Computed values

Calculations on HfO$_2$ in the orthorhombic Pbcn structure with 12.5% Al on the cation sublattice and 3.12% charge-compensating vacancies on the O sublattice (clamped to the polar phase's (001) plane at -2% biaxial strain, in its own lowest orientation, one quasi-random Hf28Al4O62 cell) with r2SCAN (remark: not checked against measurements) yield a shortest cell edge in the pseudocubic setting of 4.883 angstrom, a pseudocubic lattice parameter b$_{pc}$, with a$_{pc}$ ≤ b$_{pc}$ ≤ c$_{pc}$ of 5.172 angstrom and a long-axis lattice parameter of the pseudocubic cell of 5.658 angstrom.
Calculations on a Ti atom (in C6H18N3Ti; bonded to 3 N, and to 3 Pd of the surface) of the adsorbed product of the step Ti(NMe2)4 → Ti(NMe2)3* + NMe2* on bare Pd(111) (coverage 0.95 per nm²) with r2SCAN+rVV10 (remark: the product may have lower forms) yield a minimum bond distance r$_{min}$(Ti–N) of 1.91 angstrom, a length of the longest titanium–nitrogen bond of 2.01 angstrom, a length of the shortest bond from titanium to surface palladium of 2.43 angstrom, a d$_{max}$(Ti–Pd) to the surface of 2.66 angstrom and a height relative to the topmost heavy atom of the surface before adsorption of 2.1 angstrom.
With LDA + Kubo-Greenwood on PBEsol geometries, we obtain for a random distribution of interstitial oxygen in Co in P6$_3$/mmc (3.1 per 100 lattice sites, begun with parallel moments, atoms at rest, averaged over directions) (remark: not checked against measurements; functionals differ widely on it) a residual resistivity ρ_↑ of the spin channel parallel to the initial magnetic moments of 110 μΩ·cm and a residual resistivity ρ_↓ of the spin channel antiparallel to the initial magnetic moments of 61 μΩ·cm.
With TASK on r2SCAN+rVV10 geometries, we obtain for 2H-stacked WSe$_2$ (P63/mmc) in which nitrogen substitutes for 1% of the selenium atoms (impurity density 3.2×10²⁰ cm⁻³) (bulk layered crystal, periodic array of neutral dopants, at the undoped r2SCAN+rVV10 lattice, no spin-orbit coupling) (remark: not checked against measurements; its carriers are neither clearly free nor bound) a ΔE$_{CBM}$ (doped minus undoped, host cores aligned) of 0.032 eV, an unfolded spectral weight of the conduction band minimum of 96 %, a percentage contribution of nitrogen to the conduction band minimum (CBM) of 0.1 % and a conduction band edge spin splitting (minority minus majority) of 0.010 eV.
With PBE0-D3(BJ)/SMD//B3LYP-D4, we obtain for the aqueous oxidation of the Si-P bond of Si(OH)3-PH2 (a cluster model of phosphorus-doped silicon) by HO2⁻ (3 further explicit waters, etchant at 1 mol/L, multistep oxidation) (remark: this method missed its lab check; the change with temperature is unreliable) a log₁₀(k$_{TST}$/s⁻¹) per bond (80 °C, [etchant] = 1 M) of 5.5.
Calculations on an O atom (bonded to 2 In and 1 Ga; 3.34 Å from the defect) at interstitial H (charge +1; as a hydroxyl; nearest metals In at 2.7 Å, In at 2.7 Å, In at 2.8 Å, Ga at 3.0 Å and Ga at 3.4 Å) in a-In-Ga-O (cation ratio In:Ga = 1:1) with r2SCAN (remark: such values missed their lab check; a learned potential made the glass; the sign means little, as η is near 1) yield a ¹⁷O NMR quadrupolar coupling parameter C_Q of 4.56 MHz and a quadrupolar asymmetry of 0.90.
With r2SCAN+rVV10, we obtain for the etch step (*Si)GeCl3 → *SiCl + GeCl2(g) (GeCl2 leaving; once the site has reacted with 2 Cl2) on Cl-terminated Si$_{0.5}$Ge$_{0.5}$(100)-(2×1) with one Cl per dimer atom (at the Ge that starts bonded to Cl at 2.18, Cl at 2.18, Cl at 2.20, Cl at 2.77 and Si at 2.53 Å, whose 2.18 Å bond breaks, whose 2.53 Å bond breaks, 1.22 nm² cell) (remark: includes the strain of a crowded layer; may include the relief of strain in an etched pit; one random arrangement of the alloy; other bonds change too) a zero point correction to the reaction energy (separated products) of -0.03 eV.
Calculations on the surface reaction BH$_3$* → BH$_2$* + H* over Rh(211) in the presence of 1.7 adsorbed acac groups per nm² (1.78 nm² cell, acac: acetylacetonate) with rev-vdW-DF2 (remark: this method missed its lab check on clean surfaces' barriers; the clean surface's cell may differ in width) yield an E$_{TS}$(covered) − E$_{TS}$(clean), both relative to the gas phase of -0.11 eV.
With r2SCAN+rVV10, we obtain for cleavage fracture on (10$\bar{1}$0) planes in ZrS$_2$ in P$\bar{3}$m1 (1T polytype, with a stepped cut in a cell of 3.68 × 11.71 Å) (remark: not checked against measurements) a relaxed work of separation (both faces together, for the lowest structure found in r2SCAN+rVV10) of 1.318 J/m².
Calculations on the reaction Ca* + 2 CH3OH(g) → Ca vacancy holding 2 H + Ca(OCH3)2(g) at a top Ca atom (originally bonded to 5 O) on clean CaO(100) surface (1.37 nm² cell) with r2SCAN+rVV10 (remark: this method missed its lab check on which materials etch) yield a net reaction energy per atom removed of 1.96 eV.
With PBEsol on r2SCAN geometries, we obtain for Mg in solid solution in NbSi$_2$ in P6$_2$22 (rich limits set by the pure elements or spontaneous vacancies, ignoring other compounds) (remark: not checked against measurements) an activation energy for interstitial diffusion at equilibrium under Nb-rich conditions, referenced to the most stable site of 4.92 eV and an activation energy for interstitial diffusion at equilibrium under Si-rich conditions, referenced to the most stable site of 4.69 eV.
Calculations on the gas-phase dissociation AsMe2(SiMe3) → AsMe2 + SiMe3 with ωB97M-V//ωB97X-D3(BJ) (remark: not checked against measurements) yield a bond strength (BDE, 0 K) of 2.87 eV.
Calculations on the gas-phase reaction HfCp2Cl2 + cyclo[NHSiH2NHSiH2] → Hf(NHSiH2NHSiH2(cyclo[CHCHCHCHCH]))CpCl2 (second reactant: a molecular model of a silazane ring of two Si; surface modeled: silicon nitride) with r2SCAN-D4//ωB97X-D3(BJ) (remark: not checked against measurements; another of the model's groups binds in the highest saddle, which may lie too low; a structure keeps a stray imaginary mode; part of the path wasn't followed, so the barrier may be higher) yield an activation enthalpy at 298 K relative to the separated reactants on the singlet surface of 66.2 kJ mol⁻¹.
Calculations on aniline adsorbed on bare monoclinic ZrO2(001) (coverage 0.93 per nm², intact) with rev-vdW-DF2//r2SCAN+rVV10 (remark: the surface is metastable, as it has a lower form) yield a ΔE$_{ads}$ (negative means binding) of -1.35 eV.
With r2SCAN+rVV10, we obtain for the reaction Al* + 3 F* + 2 Hdmae(g) → Al vacancy + AlF(dmae)2(g) + 2 HF(g) (dmae = 2-dimethylaminoethoxide) at a top Al atom (originally bonded to 3 F and 3 O) on fluorinated α-phase Al$_2$O$_3$(0001) with 10.2 F per square nanometre (in a rebuilt form of the surface, 1.37 nm² cell) (remark: this method missed its lab check on which materials etch; the surface has many rebuilt forms, and lower ones may exist) a net reaction energy per atom removed of 3.72 eV.
Calculations on a Cl atom (in C6H18ClInSbSi2; bonded to In; accepting an H bond from O) of the adsorbed product of the step O-InCl2* + Sb(SiMe3)3 → O-InCl(Sb(SiMe3)2)* + SiMe3Cl (earlier: InCl3 monomer binds at O-H and loses Cl as HCl) on α-cristobalite SiO2(101) with 4.9 single silanols per nm² (coverage 0.61 per nm²) with r2SCAN ΔSCF on r2SCAN+rVV10 geometries (remark: not checked against measurements; the product may have lower forms) yield an initial-state contribution to the Cl 2p3/2 core-level shift relative to Cl bonded to In in gas-phase InCl$_3$ of -0.62 eV.
With r2SCAN, we obtain for antimony at the zinc position in ZnO (net spin 1 μB at charge +2 and 0 μB at charge +1) (remark: one charge is never the lowest (negative U); such barriers missed their lab check, and real ones can be far lower) a classical electron capture barrier at charge +2 from the configuration coordinate diagram of 0.02 eV, a Marcus electron-capture barrier, q = +2 of 0.01 eV, a classical thermal barrier for hole capture from the 1D configuration-coordinate model, starting charge state +1 of 0.03 eV and a hole capture barrier from Marcus theory (initial charge state +1) of 0.02 eV.
With r2SCAN, we obtain for an O atom (bonded to 3 In and 1 Ga at 1.92 to 2.38 Å) in non-crystalline In–Ga–Zn oxide with [In]:[Ga]:[Zn] = 1:2:1 (defect-free, quenched sample 8) (remark: such values missed their lab check; a learned potential made the glass) a ¹⁷O NMR quadrupolar coupling parameter C_Q of 1.55 MHz and a quadrupolar asymmetry of 0.64.
Calculations on Fe(C$_7$H$_4$F$_6$P)$_2$(cr) (molecular crystal, space group C2/c, 2 formula units per primitive cell) with r2SCAN+rVV10//rev-vdW-DF2 (remark: the same calculation in rev-vdW-DF2 missed its lab check on differences between like compounds; melting and decomposition are ignored) yield a decadic logarithm of the saturation pressure p$_{sat}$ in Pa at 25 °C of -4.7, a decadic logarithm of the saturation pressure p$_{sat}$ in Pa at 50 °C of -3.0, a decadic logarithm of the saturation pressure p$_{sat}$ in Pa at 100 °C of -0.3, a decadic logarithm of the saturation pressure p$_{sat}$ in Pa at 150 °C of 1.8 and a sublimation point at 1 Torr of 433 K.
With PBEsol, we obtain for vacancy-compensated Mg-doped Hf$_{0.5}$Zr$_{0.5}$O$_2$ (monoclinic, P21/c) with 6.25% Mg on cation sites and 3.12% vacancies on O sites (clamped to the polar phase's (111) plane at -2% biaxial strain, in its own lowest orientation, one quasi-random Hf15Zr15Mg2O62 cell) (remark: not checked against measurements; the monoclinic phase is strongly distorted) a mean strain-clamped static permittivity, electronic plus ionic of 22.0, a strain-clamped static permittivity along the film normal, long axis at ~55° and twofold axis at ~55° to the normal, normal within its acute angle of 21.6, an orientationally averaged ε$_∞$ of 5.00, a lowest principal low-frequency permittivity at constant strain, electronic plus ionic of 17.5, a middle principal static relative permittivity at fixed strain of 21.7 and a largest eigenvalue of the static dielectric tensor at fixed strain of 26.7.
With HSE06, we obtain for Bi on Zn's site in MgZnSe2 in P-4m2 (an ordered alloy) (remark: spin-orbit coupling matters here, and is left out; the host's gap may be too narrow) a (+1/0) level relative to the valence band maximum of 2.24 eV, a (+1/0) level's depth below the conduction band minimum of 0.71 eV, a (0/−1) level relative to the valence band maximum of 2.65 eV and a (0/−1) level's depth below the conduction band minimum of 0.29 eV.
With RPBE, we obtain for a gallium-vacancy complex (V$_{\mathrm{Ni}}$–Ga$_{\mathrm{Ni}}$) in Ni (in the lowest form on its migration path) (remark: this method missed its lab check) a relaxation volume of -1.5 Å3.
Calculations on the reaction Mo(acac)3* + O* → Mo(CH3C(O)CC(CH3)O)(acac)2* + OH* on Mo(110) precovered with 6.8 O per nm² (1.75 nm² cell, acac: acetylacetonate) with optB88-vdW//rev-vdW-DF2 (remark: the same calculation in rev-vdW-DF2 missed its lab check on clean surfaces' barriers; close to its periodic image, so may depend on the cell's size) yield an E$_a$ relative to separately adsorbed reactants of 2.20 eV.
With harmonic transition-state theory on r2SCAN+rVV10//rev-vdW-DF2, we obtain for the reaction Al(N(CH3)2)2Cl* → Al(N(CH3)2)Cl* + N(CH3)2* on Al/Cu-terminated θ-CuAl2(101) (remark: the same calculation in rev-vdW-DF2 missed its lab check on barriers) a 200 °C forward rate constant, log10(k/s⁻¹) of 7.5, a 300 °C forward rate constant, log10(k/s⁻¹) of 8.6, a 400 °C forward rate constant, log10(k/s⁻¹) of 9.4, a log10 of the backward rate constant in site⁻¹ s⁻¹ at 300 °C and unit coverages of 8.2 and a log10 of the reactive sticking probability at 300 °C of 0.0.
Calculations on polar o-ZrO$_2$ with 3.12% of the cations replaced by Zn and 1.56% of the O sites left vacant as compensation (clamped to the polar phase's (111) plane at -2% biaxial strain, in its own lowest orientation, one quasi-random Zr31ZnO63 cell) with r2SCAN (remark: not checked against measurements) yield a shortest cell edge in the pseudocubic setting of 5.039 angstrom, a pseudocubic lattice parameter b$_{pc}$, with a$_{pc}$ ≤ b$_{pc}$ ≤ c$_{pc}$ of 5.077 angstrom and a long-axis lattice parameter of the pseudocubic cell of 5.238 angstrom.
With r2SCAN+rVV10 + spin-orbit coupling, we obtain for isolated Pt adatom on an unsupported 1T-PtS$_2$ monolayer (remark: at one charge the adatom has sunk in, nearly as a split interstitial; such values missed their lab check) a (−1/−2) level relative to the valence band maximum of 2.57 eV, a (−1/−2) level's depth below the conduction band minimum of -0.56 eV and a vacuum-referenced (-1/-2) charge transition level of -4.02 eV.
Calculations on Ge on Al's site next to Zr on Al's site in wurtzite AlN in P63mc (charge -1, spin 1/2, about Cs symmetry, nucleus: Al with 4 N at 1.85 to 1.90 Å, 3.34 Å from the atom with the most spin, mean of 2 alike) with HSE06 yield a ²⁷Al quadrupolar coupling constant of -2.38 MHz, a η$_{EFG}$ of 0.74, a ∫(ρ↑ − ρ↓) dV over the atom's Voronoi cell of 0.007 electrons, an atomic s spin population ρ$_s$ (PAW sphere) of 0.002 electrons, a p-orbital spin population in the atom's PAW sphere of 0.003 electrons and a d contribution to the site's PAW-sphere spin magnetisation of 0.001 electrons.
With HSE06 on r2SCAN geometries, we obtain for an O atom (bonded to 2 Ga and 1 Zn; 2.64 Å from the defect) at an O vacancy with one H 3.8 Å away (charge -1; as H on metal; the missing O was bonded to 3 Ga; the metals nearest to the vacant site are Ga at 1.4 Å, In at 2.1 Å, Zn at 2.4 Å, Ga at 3.3 Å and Ga at 3.4 Å) in non-crystalline In–Ga–Zn oxide with [In]:[Ga]:[Zn] = 1:3:2 (remark: such values missed their lab check; a learned potential made the glass; metals trap two of the electrons, and in HSE06 such forms are almost never as stable as charge +1) a ¹⁷O NMR quadrupolar coupling parameter C_Q of 4.98 MHz.
With r2SCAN+rVV10, we obtain for a bilayer of GaSe-type Ga2SeTe (Se-Ga-Ga-Te from the bottom) with its upper layer shifted 1/6 of the cell's long diagonal from AbbA AccA stacking (sites lettered from the bottom, anions in capitals, AbbA BaaB is at 1/3) (remark: not checked against measurements) a stacking energy relative to AbbA BaaB of 46.26 meV per unit cell, a d$_{int}$ (distance between the layers' facing atomic planes) of 3.822 angstrom and a potential step (top vacuum minus bottom vacuum) of 704.8 mV.
With r2SCAN+rVV10 on rescaled PBEsol geometries, we obtain for the [1$\bar{1}$2] step on the (110) surface of Ir in Fm$\bar{3}$m (unreconstructed, one layer high, from the vicinal (13 11 -1) surface with terraces 13.3 Å wide) (remark: this method missed its lab check; not converged with the slab's thickness or the k-mesh) a formation energy per step-edge period of 234 meV and a step line energy of 49.7 meV/Å.
With r2SCAN+rVV10 with HSE06 band edges, we obtain for interstitial Zn in orthorhombic Sb2Se3 in Pnma (with the pure elements as reservoirs) (remark: a lower state may be missing; not checked against measurements) a defect formation energy with E$_F$ halfway between the VBM and CBM of -0.33 eV and an energetically most favorable charge state, Fermi level halfway between VBM and CBM of 2 e.
Calculations on a Si vacancy with added H near the interface of pseudomorphic Si0.75Ge0.25 on Si(001) (3.4 Å into the Si0.75Ge0.25 from interface 1) with HSE06 (remark: one site in one model; not checked against measurements) yield a ΔE$_{rxn}$ for passivation at E$_F$ = (E$_C$ + E$_V$)/2 of Si$_{0.75}$Ge$_{0.25}$ (molecular H$_2$ reservoir, negative = exothermic) of -0.60 eV.